Simulation summary

In₂AlGaSe₆ (indium aluminum gallium selenide) (space group R3m) (+1.5% [112̄0] uniaxial strain) was studied in rev-vdW-DF2, where its m_e* equals 0.10 m_0. Fr2AsOF5 (space group I4mm) (-2.4% uniaxial strain along [110]) was studied in DFT-r2SCAN (remark: doubtful), where its harmonic mean of the directional hole effective masses equals 2.729 m_0. Within rev-vdW-DF2, S1 Se1 Zr1 (space group P6₃mc) (fixed SnSSe cell) is found to have a C13 of 10.14 GPa, a C33 of 40.52 GPa, a C44 of 8.70 GPa and a VRH Poisson's ratio of 0.241. Within DFT-HSE06, intermetallic AuIn (space group Pnma) (+1.2% [100] uniaxial strain) is found to have a calculated band-gap energy of 0.00 eV. As measured, unstrained AuIn (phase not stated) has a band gap of 0 eV (a metal, no gap).